Computed values

XA-type Fe2CoSi by HSE12s (remark: doubtful: the cells may be in different spin or electronic states, so their differences needn't come from the stated change) => DOS near EF (about ±0.2 eV) 0.812 states/eV per atom, spin polarisation in the vicinity of the Fermi level -72.92 %, largest on-site spin moment 3.138 μB
Ge2 Y1 in I41/amd, on the lattice of YSi2 by LDA => DOS near EF (about ±0.2 eV) 0.346 states/eV per atom
Cu1 Pd5 in Cmmm, +0.75% biaxial strain in the (001) plane by GGA-PBEsol => DOS near EF (about ±0.2 eV) 1.355 states/eV per atom, strain energy Es 0.668 meV per atom, average in-plane stress (σxx + σyy)/2 (tensile > 0) 1.201 GPa
Cd1 Ni2 Sc1 in Fm-3m, on the lattice of ScPd2Cd by revTPSS => DOS near EF (about ±0.2 eV) 0.789 states/eV per atom, ⟨vF⟩ 4.440 10⁵ m/s, largest on-site spin moment 0.000 μB
AgAl4 in R-3m, -3.6% uniaxial strain along [1-100] by r²SCAN => DOS near EF (about ±0.2 eV) 0.289 states/eV per atom, strain energy Es 7.876 meV per atom, uniaxial normal stress (compression negative) -4.554 GPa
Ag4 Au5 Zn1 in P2/m, +1% uniaxial strain along [100], other dimensions held by r²SCAN => DOS near EF (about ±0.2 eV) 0.264 states/eV per atom
TaRh2 in Immm, on the lattice of TaPd2 by vdW-DF-cx => DOS near EF (about ±0.2 eV) 1.155 states/eV per atom, ⟨vF⟩ 2.980 10⁵ m/s
I in I4/mmm by PBEsol+D3(BJ) => DOS near EF (about ±0.2 eV) 0.463 states/eV per atom, ⟨vF⟩ 13.05 10⁵ m/s
NiCu in Pm-3m by optB88-vdW => DOS near EF (about ±0.2 eV) 1.746 states/eV per atom, ⟨vF⟩ 1.762 10⁵ m/s, spin polarisation in the vicinity of the Fermi level -37.81 %, largest on-site spin moment 0.152 μB
B3 In1 N3 P1 in Amm2 by HSEsol => DOS near EF (about ±0.2 eV) 0.214 states/eV per atom
Ag1 Al5 Ni1 Rh1 in P3m1 by r²SCAN => DOS near EF (about ±0.2 eV) 0.224 states/eV per atom
Hf2 Sn1 in I4/mmm, -1.5% biaxial strain in the (001) plane by WC (remark: doubtful: the average over energy may be far from the value at the Fermi level itself, and can even change the other way) => DOS near EF (about ±0.2 eV) 0.519 states/eV per atom
W4C3 in R-3m, on the lattice of V4C3 by OFR2 => DOS near EF (about ±0.2 eV) 0.412 states/eV per atom
Pt3 Re1 Si4 Y2 in P-4m2 by r2SCAN+SOC => DOS near EF (about ±0.2 eV) 0.349 states/eV per atom
Cu1 Pd2 Sn4 in R-3m, +1% biaxial strain in the (11-20) plane by r2SCAN+SOC => DOS near EF (about ±0.2 eV) 0.357 states/eV per atom
Ni1 Pt3 Te4 in Fmmm, +3% biaxial strain in the (001) plane by WC => DOS near EF (about ±0.2 eV) 0.237 states/eV per atom